Within r2SCAN, a (112̄0) slab of FrLuS₂ (about 8 Å thick (on the ordered crystal's own axes), with Rb for the outermost Fr) is found to have a computed electronic band gap of 2.81 eV. the (001) monoclinic CoVO₄ surface [C2/m] (17.8 Å film) was studied in HISS, where its computed electronic band gap equals 3.35 eV. Within HSE06, the (112̄0) rhombohedral InGa₂B₂P₅ surface [R3m] (7.3 Å film) is found to have a computed electronic band gap of 1.35 eV. Within HSE06, the (112̄0) trigonal Mg₂Ti₄CN surface [P3̄m1] (7.6 Å film) is found to have a computed electronic band gap of 0.00 eV.